Simulation summary

At the r²SCAN level, V4GeSn3 (space group Amm2) shows a ρ_calc of 6.773 g/cm³, a mean distance to the closest neighbouring atom of 2.476 Å, an a of 4.112 Å, a length of lattice vector b of 6.474 Å and a mean distance d_avg of the 4 nearest atoms from the V site of 2.490 Å.
At the r²SCAN level, CaLiRbTe2 (space group I-4m2) shows a ρ_calc of 3.448 g/cm³, a mean distance to the closest neighbouring atom of 3.208 Å, an a of 4.886 Å, a lattice parameter c of 15.64 Å and a mean distance d_avg of the 4 nearest atoms from the Ca site of 2.988 Å.
According to r²SCAN, HfTiC2 (space group R-3m) has a ρ_calc of 9.170 g/cm³, a mean distance to the closest neighbouring atom of 2.229 Å, an a of 3.182 Å, a lattice parameter c of 15.51 Å and a mean distance d_avg of the 6 nearest atoms from the Hf site of 2.282 Å.
At the r²SCAN level, PtTa (space group Cmcm) shows a ρ_calc of 18.82 g/cm³, a mean distance to the closest neighbouring atom of 2.725 Å, an a of 2.801 Å, a length of lattice vector b of 10.38 Å, a lattice parameter c of 4.566 Å and a shortest Pt nearest-neighbor distance of 2.725 Å.